compound & symmetry & case & theory & remark & result \\
\hline
Ca/Ti co-substituted Al$_{0.67}$Sc$_{0.33}$N in the layered hexagonal phase, kept flat, with cation-site fractions of 4.17% and 4.17%, respectively & - & stress-free, one quasi-random Al28Sc16Ti2Ca2N48 cell & r2SCAN+rVV10 & the same calculation in HSE06 missed its lab check & calculated E$_{gap}$ (counting any defect levels) 1.38 eV \\
GaP (F-43m) with Te on 3.12% of the P sites (7.7×10²⁰ cm⁻³) & - & periodic array of neutral dopants, at the undoped r2SCAN lattice, no spin-orbit coupling & r2SCAN & not checked against measurements & free electrons per dopant 1 \\
aqueous-phase Si-N cleavage by HF + HCl in Si(NH$_{2}$)$_{2}$(OH)-NH$_{2}$ (SiN cluster model) & - & 3 further explicit waters, etchant at 1 mol/L, its parts already together, associative path & DLPNO-CCSD(T)/CBS//B3LYP-D4 plus ωB97M-V/SMD solvation & this method missed its lab check; the change with temperature is unreliable; ωB97M-V's Si-N barriers are far below those from measured etch rates & log10(k$_{Eyring}$/s⁻¹) per bond at 80 °C with 1 mol/L pre-associated etchant 7.2 \\
bixbyite Y$_{2}$O$_{3}$ & - & N$_\text{O}$-N$_\text{O}$ complex, charge +3, spin 1/2, about C1 symmetry, nucleus: N with 1 N at 1.18 Å and 3 Y at 2.42 to 2.95 Å, part of the defect and with the most spin & HSE06 & - & N$_{p}$↑ − N$_{p}$↓ in the atom's PAW sphere 0.268 electrons \\
HCOOH* → HCOO* + H* on Mo(110) precovered with 1.7 (CH$_{3}$)$_{3}$CN/nm² & - & 1.75 nm² cell & harmonic transition-state theory on optB88-vdW//rev-vdW-DF2 & the same calculation in rev-vdW-DF2 missed its lab check on clean surfaces' barriers; further bonds break past the saddle & log10 of the forward rate constant in s⁻¹ at 200 °C 9.5; log10 of the forward rate constant in s⁻¹ at 300 °C 10.2; log10 of the forward rate constant in s⁻¹ at 400 °C 10.6; log10 of the reverse rate coefficient in s⁻¹ per surface site at 300 °C, for unit coverages of the reacting species -1.6 \\
Si0.5Ge0.5(100)-(2×1), with one H on each dimer atom & - & band of the torsion of CH3 bonded to C (mixed with the motion of the slab's own bonds; one mode per cell) at the reacting site after the step Si-H* + Hf(NEtMe)4 → Si-Hf(NEtMe)3* + HNEtMe, 1.2 nm² cell & r2SCAN+rVV10 & one random arrangement of the alloy; the product may have lower forms; less sure, as it couples to atoms that were held & harmonic vibrational wavenumber ν̃ 324 cm-1; harmonic frequency ω of the deuterated analog (D for H) 251 cm-1 \\
amorphous In-Ga-Zn-O (In:Ga:Zn = 2:3:1) & - & Ga atom (bonded to 4 O; 3.90 Å from the defect) (the higher in shift of 2 such) at an O vacancy (charge 0; the missing O was bonded to 1 In and 2 Ga; nearest metals Ga at 1.7 Å, Ga at 1.8 Å, In at 2.6 Å, In at 3.2 Å and Zn at 3.5 Å) & r2SCAN & not checked against measurements; a learned potential made the glass; with the core hole its sign may differ & initial-state Ga 1s binding energy relative to the average for gallium in the defect-free film -0.08 eV; initial-state Ga 1s core-level binding energy shift relative to the same atom in the defect-free structure -0.01 eV \\
β-Si$_{3}$N$_{4}$(0001) covered with NH$_{2}$ (6.0 nm⁻²) and NH (6.0 nm⁻²) & - & band of the Si-N stretch of NH2 bonded to Mo and Si (one mode per cell) at the reacting site after the step Mo(CO)6 → Mo(CO)5* + CO, 1.5 nm² cell & r2SCAN+rVV10 & such values missed their lab check in r2SCAN+rVV10; the product may have lower forms & harmonic vibrational wavenumber ν̃ 786 cm-1 \\
thermal ALD of Pt on Pt(111) from Pt(CH2CHCH2)2, then NH3, then H2 & - & doses: 10 Pa for 2 s then 100 Pa for 10 s then 100 Pa for 10 s, with 5 s purges & a mean-field microkinetic model on RPBE//rev-vdW-DF2 (worse than guessing on published processes) & this model missed its lab check; the precursor already loosens a ligand as it lands; the model has no sink for the precursor's carbon, so any that stays limits growth & minimum ALD-window substrate temperature (50–400 °C scanned) 50 °C \\
SiH2I adsorbed on Ru/Si-terminated CsCl-type RuSi(110) precovered with 3.1 PF3 per nm² & - & 0.97 nm² cell & r2SCAN+rVV10//rev-vdW-DF2 & the same calculation in rev-vdW-DF2 missed its lab check on clean surfaces & formation energy taking SiH$_{4}$(g), HI(g) and H$_{2}$(g) as reference states -2.19 eV; ΔE$_{ads}$ relative to the clean surface (positive = weaker adsorption) 0.23 eV \\
Ru & P6$_{3}$/mmc & randomly distributed As_Ru substitutional defects, 12.0 per 100 lattice sites & PBEsol & - & N(E$_{F}$) 0.85 states/(eV atom) \\
Bi diffusion along the Σ11 (113)[1-10] symmetric tilt grain boundary in fcc Cu & - & - & PBEsol & the same calculation in r2SCAN missed its lab check & energy penalty for substitutional occupancy by Bi relative to its most stable state there 0.00 eV; energy of the Bi_Cu–v_Cu pair above the most favourable Bi configuration there 0.04 eV \\
amorphous gallium zinc oxide with an atomic Ga:Zn ratio of 2:1 & - & O atom (bonded to 2 Ga and 1 Zn; 1.99 Å from the defect) at interstitial H (charge +1; as a hydroxyl; nearest metals Ga at 2.3 Å, Ga at 2.6 Å, Ga at 2.7 Å, Ga at 3.1 Å and Ga at 3.3 Å) & r2SCAN & not checked against measurements; a learned potential made the glass; includes a lasting rearrangement of the glass; without the cell's charged background, about 0.2 eV higher per unit of positive charge; with the core hole its sign may differ & initial-state O 1s binding energy relative to the average for oxygen in the defect-free film 0.12 eV; initial-state O 1s core-level binding energy shift relative to the same atom in the defect-free structure 0.33 eV \\
aqueous-phase H$_{3}$PO$_{4}$ attack cleaving the W–N linkage of the WO$_{2}$(OH)-NHWO$_{2}$OH cluster representing an oxidized tungsten nitride surface & - & 3 further explicit waters, etchant at 1 mol/L, an alternative to the lowest path found, a path on which the metal first binds the new group & PBE0-D3(BJ)/SMD//B3LYP-D4 & this method missed its lab check; the metal has fewer neighbors than in many solids, so may react far more easily than its film; the metal may hold too few waters; ωB97M-V's barriers on metals are below measured ones; forms with a further bridge, which can be much lower, were left out & Δ‡G at 25 °C (greatest increase from the reactants or any preceding local minimum) 30.3 kJ mol⁻¹ \\
amorphous gallium zinc oxide with an atomic Ga:Zn ratio of 5:1 & - & O atom (neighbours Ga at 1.83 Å (which has 4 O), Ga at 1.88 Å (4 O), Ga at 1.99 Å (6 O); 2.36 Å from the defect) at interstitial H (charge -1; as H on metal; nearest metals Zn at 1.6 Å, Ga at 1.7 Å, Ga at 3.0 Å, Ga at 3.1 Å and Ga at 3.6 Å) & HSE06 on r2SCAN geometries & such values missed their lab check; a learned potential made the glass; usually not the lowest form at this charge & ¹⁷O quadrupolar coupling constant C_Q 6.53 MHz; electric-field-gradient (EFG) asymmetry η 0.49 \\
reaction CH2CH* → CH2* + CH* on tetragonal MoSi2(110) & - & - & non-spin-polarized r2SCAN+rVV10//rev-vdW-DF2 in VASP & the same calculation in rev-vdW-DF2 missed its lab check; these minima needn't be the lowest & ΔE‡_fwd relative to the local minimum adjoining the TS on the reactant side 0.706 eV; activation energy for the back reaction from the local minimum just after the saddle point 1.452 eV \\